According to r²SCAN, B in Si(001) (strain +3%, Δμ_As = −0.08 eV) has a clearing chemical potential of -0.908 eV, a mean value of the surface stress of 2.01 N/m, an absolute chemical potential offset from the nearest phase boundary of 0.77 eV and a ΔE (segregation) of 0.102 eV.